When an O atom (bonded to 2 In and 1 Zn; 3.70 Å from the defect) at an O vacancy (charge 0; the missing O was bonded to 2 In and 1 Ga; nearest metals Ga at 1.6 Å, In at 1.8 Å, In at 2.4 Å, Ga at 3.3 Å and Zn at 3.4 Å) in a-InGaZnO$_4$ obtained at a quenching rate of 3 K ps⁻¹ is calculated with r²SCAN (remark: not checked against measurements; a learned potential made the glass; with the core hole its sign may differ), the initial-state O 1s binding-energy shift (relative to its element's mean in the defect-free film) is -0.44 eV and the initial-state O 1s binding-energy shift (relative to the same atom without the defect) is 0.01 eV.